Computed values

HSE06 run on CoAl6Si2 (P-62m) finished: DOS within ~0.4 eV of EF = 0.182 states/eV per atom, G_Hill = 77.39 GPa, E_VRH = 187.6 GPa, single-crystal elastic constant C11 = 234.0 GPa, single-crystal elastic constant C12 = 70.18 GPa, single-crystal elastic constant C13 = 43.68 GPa
HISS run on Ruddlesden-Popper Sr2TiO4 (I4/mmm) finished: calculated Eg (direct) = 4.503 eV
HISS run on ScCoP (Pnma), (010) surface, 7.4 Å film finished: calculated Eg (direct) = 0.743 eV
PET-OMat-S (machine-learned potential) run on In5Ga3NAs7 (R3) finished: shear sound speed (polycrystalline) = 2.005 km/s, θD^el = 233.2 K
MACE-MPA-0 (machine-learned potential) run on Y2SiSe (I41/amd) finished: G_Hill = 44.16 GPa, E_VRH = 108.5 GPa, single-crystal elastic constant C11 = 174.4 GPa, single-crystal elastic constant C12 = 17.99 GPa, single-crystal elastic constant C13 = 18.08 GPa, single-crystal elastic constant C33 = 145.2 GPa
PBEsol run on Ag2Cu2Al3 (R3m), neutral missing Cu atom (VCu) (next to 6 Al and 6 Cu), pure-element reservoirs, 28-atom supercell finished: ΔEf = 0.91 eV
r2SCAN run on La2VRh3As4 (C222), Pb substituting for As (site 2 of 3), 1 in 12 finished: a-axis lattice constant = 6.173 Å, length of lattice vector b = 6.185 Å, lattice constant c = 10.11 Å, average distance from the dopant site to its 4 nearest neighbors = 2.644 Å, ΔV/V (per-atom volumes) = 1.820 %
PBEsol run on PdRuF6 (R-3) finished: ΔHf = -1.47 eV/atom
HSE06 run on InGaSTe (Pm), neutral missing In atom (VIn) (next to 1 In and 3 Te), 32-atom supercell (remark: doubtful) finished: net magnetic moment of the simulation cell (spin only) = 1 μ_B
PET-MAD-S 1.6 (machine-learned potential) run on LaRhGa (P-62m) finished: volume = 20.6 Å^3/atom
MACE-MPA-0 (machine-learned potential) run on NbNiSi2 (1 0 0) (P4/nmm), thickness t = 3.5 Å finished: specific surface energy = 2.01 J/m2
HSE06 run on AlGaN2 (Cm) finished: calculated band-gap energy = 4.10 eV
HSE06 run on Li2GeS3 (Imm2) finished: absorption edge at α = 10 μm⁻¹ = 4.359 eV, reflectivity at 589 nm = 15.85 %, n at 589 nm = 2.323, absorption index k at 589 nm = 0.000, n at 193 nm = 2.453, absorption index k at 193 nm = 1.164
HSE06 run on CrSeBr (P3m1), sheet, 2 layers (remark: doubtful) finished: E_vac − E_VBM = 5.84 eV
AM05 run on WCrMn4 (F-43m) finished: DOS within ~0.4 eV of EF = 1.370 states/eV per atom
B3LYP run on Cd3SeTe2 (C222), As-on-Te substitution (AsTe) (site 2 of 3), As doping level: 12.5% (remark: doubtful: the k-mesh, or the interpolation on it, may be too coarse) finished: calculated largest eigenvalue gap in the neighborhood of the Fermi level = 0.749 eV, net magnetic moment of the simulation cell (spin only) = 1 μ_B, highest spin moment of any atom = 0.214 μ_B
mTASK run on CdZn3Te4 (Pmm2) finished: directional harmonic mean hole mass ⟨1/mh*⟩⁻¹ = 0.261 m₀
PBEsol run on TiAl7 (C2/m) finished: a-axis lattice constant = 4.986 Å, length of lattice vector b = 2.868 Å, lattice constant c = 18.26 Å
vdW-DF2 run on ZrTe3 (P21/m), Ti-on-Zr substitution (TiZr), 1-in-8 replacement finished: energy of substitution = 0.97 eV
r2SCAN run on Sc4TiN4 (1 0 0) (I4/m), thickness t = 10.4 Å finished: average nearest-neighbor distance ⟨dNN⟩ = 2.091 Å, z_max − z_min of the slab's atomic positions = 9.801 Å, minimum nearest-neighbour distance = 1.953 Å
r2SCAN run on LaY2ScO6 (0 1 0) (Cm), thickness t = 7.4 Å finished: E_vac − E_VBM = 4.61 eV
HSE06 run on NaLi2Sb (1 1 0) (Fm-3m), thickness t = 12.0 Å finished: conduction band minimum below the vacuum level = 2.80 eV
r2SCAN run on Ag2CuPTe4 (I-4) finished: a-axis lattice constant = 6.301 Å, lattice constant c = 11.58 Å
PBEsol run on MoRuAl (I4mm) finished: single-crystal elastic constant C13 = 189.1 GPa, single-crystal elastic constant C33 = 293.9 GPa, single-crystal elastic constant C44 = 164.2 GPa, Poisson's ratio (Hill) = 0.272, polycrystalline longitudinal elastic wave velocity vl = 6.709 km/s, shear sound speed (polycrystalline) = 3.754 km/s
LDA run on V6IrAu (Pm-3) (remark: doubtful: it includes the strain energy of another functional's geometry) finished: ΔHf = -0.28 eV/atom
MACE-MPA-0 (machine-learned potential) run on RhPt4Al5 (P4/m) (remark: doubtful: it relaxed to a cell whose proportions differ from the given one's by over 8%) finished: volume = 14.4 Å^3/atom
optB86b-vdW run on VPdTe4 (Cm), sheet, 1 layer (remark: doubtful: it includes the strain energy of another functional's geometry) finished: ΔHf = -0.15 eV/atom
r2SCAN run on V6WGe (Pm-3), neutral Ge-on-vanadium antisite (Ge_V), 32-atom supercell finished: mean outward displacement of first-shell atoms from the defect site = 0.027 Å, maximum host-atom displacement = 0.103 Å
HSE06 run on ZrPd2Al5 (I4/mmm) (remark: doubtful: it includes the strain energy of another functional's geometry) finished: ΔHf = -0.83 eV/atom
HSE06 run on Cd3ZnS3Se (Cm), Cu-on-Zn substitution (CuZn), 1-in-4 replacement finished: calculated largest eigenvalue gap in the neighborhood of the Fermi level = 1.789 eV, calculated HOMO-LUMO energy gap ΔEHL = 0.000 eV
HSE06+D3(BJ) run on In2CdGa5Se6S2 (R3m), near pair (remark: doubtful: it includes the strain energy of another functional's geometry) finished: pair binding energy (negative = bound) = -1.097 eV
r2SCAN+rVV10 run on In3PAsSb (P-4m2) finished: calculated HOMO-LUMO energy gap ΔEHL = 0.108 eV